gallium(III) antimonide (space group F-43m), under a constant hydrostatic pressure of 8 GPa, in tension along [111], other stresses relaxed, stress and strain counted from the hydrostatic state by r2SCAN (remark: not checked against measurements) => ideal tensile strength σ_ideal at the first Cauchy stress maximum 17.3 GPa, ε_eng at peak tensile stress 20 %
F substituting for Cu at the Σ5 (310)[001] symmetric tilt grain boundary in fcc Cu, one F atom per 0.20 nm² of boundary, pulled along its normal at 0 K with the lateral lattice held, 40-site bicrystal 3.6 Å across at its narrowest with boundaries 12 Å apart by RPBE (remark: not checked against measurements; a rearranged structure's, as it gave way in part first, so it may depend much on the loading steps; usually a few % past an instability) => σ_ideal (peak normal tensile stress) 8.2 GPa
niobium mononitride (space group Fm-3m), in tension along [211], other stresses relaxed by r2SCAN (remark: this method missed its lab check; in r2SCAN the structure is unstable, or nearly so, even before it's strained; earlier instabilities weren't tested) => ideal tensile strength σ_ideal at the first Cauchy stress maximum 38.0 GPa, normalised ideal strength σ_id/E 0.170